Computed values

HSE06 ΔSCF on r2SCAN+rVV10 geometries run on (1̄11)-oriented monoclinic HfO₂ after surface hydroxylation (2.3 × 10¹⁴ terminal and 2.3 × 10¹⁴ bridging OH groups/cm²), surface O atom (bonded to 2 Hf, and to Hf of the adsorbate; 0.5 Å below the adsorbate-free surface's top heavy atom; one of 2 alike) beside the adsorbed product of the step O-H* + (O)2Hf(NEtMe)2* → (O)3Hf(NEtMe)* + HNEtMe (earlier: Hf(NEtMe)4 binds at O-H and loses NEtMe as HNEtMe, then the grafted group loses NEtMe as HNEtMe to another O-H), surface coverage 0.76 nm⁻² (remark: its lab check passed, but had no case like this; the product may have lower forms) finished: O 1s BE (vs. E_vac of the adsorbate-free surface, one-point calibration to experiment) = 535.56 eV, oxygen 1s core-electron binding energy shift (ΔCEBE) from the same level in the substrate = 0.36 eV